We ran HSE06 on Na₃BiO₄ (space group I4/mmm, #139) and found that its energy at which optical absorption first reaches 10 per micrometre is 2.863 eV, its R(589 nm) is 14.13 %, its 589 nm refractive index is 2.205, its optical extinction coefficient at a wavelength of 589 nm is 0.000, its 193 nm refractive index is 1.895 and its optical extinction coefficient at a wavelength of 193 nm is 0.996.
When a Nb-on-Mo substitution in Bi₂MoO₆ (space group P4₂/mnm, #136) (1 in 4) is calculated with HSE06 (remark: doubtful: it includes the strain energy of another functional's geometry), the substitutional energy is -1.8 eV.
We ran PBEsol on ordered CuIn₀.₅Ga₀.₅O₂ (space group P3̄m1, #164) and found that its calculated maximum gap around the Fermi energy is 0.500 eV and its calculated HOMO-LUMO energy gap ΔE_HL is 0.500 eV.
We ran r2SCAN+rVV10+SOC on a Nb-on-Hf substitution (site 1 of 2) in ordered Hf₀.₇₅Zr₀.₂₅C (space group P4/mmm, #123) (1 in 12) and found that its DOS near E_F (about ±0.4 eV) is 0.140 states/eV per atom.
When a Ta₅Mo₂(001) slab (space group C2/m, #12) (14.3 Å film) is calculated with HSE06 (remark: doubtful: it includes the strain energy of another functional's geometry), the surface energy per unit area is 3.2 J m⁻².
When a nanosheet of WMo₂S₆ (space group Cm, #8) (1 layer) is calculated with LDA, the effective mass of electrons is 0.40 mₑ.
When a Cd₂HgS₂Te(100) slab (space group I4̄m2, #119) (6.5 Å film) is calculated with r2SCAN+D4, the calculated lowest direct band-gap energy E_dir is 1.159 eV.
When Ca₂HgBr₆ (space group C2/m, #12) is calculated with rVV10, the effective mass of electrons is 0.34 mₑ.
When YVGe (space group P4/nmm, #129) is calculated with r2SCAN (remark: doubtful), the total magnetic moment per atom is 0.2 Bohr magnetons per atom.
When a neutral vacancy on the Au sublattice (next to 10 Au and 2 Cu) in Au₅Cu (space group P6̄2m, #189) (36-atom cell, Cu-rich) is calculated with r2SCAN+rVV10, the formation energy is 0.6 eV.
When Y₂GaSnGe (space group Cm, #8) is calculated with HSE06, the volume per atom is 24 A^3/atom.
We ran vdW-DF-cx on Fe substituting for Mo (site 2 of 2) in ZrMo2ReS8 (space group Pmm2) (1 in 4) and found that its DOS near E_F (about ±0.4 eV) is 0.377 states/eV per atom.
When an ordered In₀.₅Al₀.₅S(010) slab (space group Ima2, #46) (9.0 Å film) is calculated with PET-MAD-S 1.6 (machine-learned potential), the surface energy per unit area is 0.3 J m⁻².
We ran HISS on RuPS (space group P21/c) and found that its calculated energy band gap is 1.6 eV.
When neutral interstitial O in Sr₂MoAlO₆ (space group Fm3̄m, #225) (40-atom cell) is calculated with HSE12, the total magnetic moment per cell is 2 Bohr magnetons and the maximum local spin moment is 0.595 Bohr magnetons.
When a ZrS(100) slab (space group P4/nmm, #129) (5.4 Å film) is calculated with HSE03 (remark: doubtful: the cell's symmetry or starting geometry may have kept it from a lower structure), the DOS near E_F (about ±0.2 eV) is 0.802 states/eV per atom.
When HfTi₂Al₂ (space group P4/mbm, #127) is calculated with PBEsol, the volume per atom is 17 A^3/atom.
We ran optB88-vdW on a neutral Cd-on-Zn antisite defect (next to 4 S) in Cd₅Zn₂S₆Se (space group R3m, #160) (42-atom cell) and found that its calculated maximum gap around the Fermi energy is 1.003 eV and its calculated HOMO-LUMO energy gap ΔE_HL is 1.003 eV.
When a neutral vacancy on the As sublattice in ordered In₀.₇₅Ga₀.₂₅P₀.₇₅As₀.₂₅ (space group P3m1, #156) (32-atom cell) is calculated with r2SCAN (remark: doubtful), the total magnetic moment per cell is 0.447 Bohr magnetons and the maximum local spin moment is 0.046 Bohr magnetons.
When the (11-20) surface of SrMgZn2Si2 (space group P-3m1) (6.3 Å film) is calculated with r2SCAN, the DOS near E_F (about ±0.2 eV) is 0.475 states/eV per atom.
When Ag₃TeSe₃Cl (space group R3m, #160) is calculated with HSE06, the volume per atom is 29 A^3/atom.
We ran r2SCAN on a Zr-on-Y substitution (next to 2 Au and 4 Se) in Y₅AuSe₄ (space group I4/m, #87) (1 in 20) and found that its substitutional energy is 1.2 eV.
When AgCu2I4 (space group I-4) is calculated with r2SCAN+SOC, the DOS near E_F (about ±0.4 eV) is 0.681 states/eV per atom.
When a Ge-on-Al substitution (next to 6 Al and 8 Ru) in Ru₃AuAl₄ (space group Pmmm, #47) (1 in 16) is calculated with rVV10, the DOS near E_F (about ±0.4 eV) is 0.218 states/eV per atom.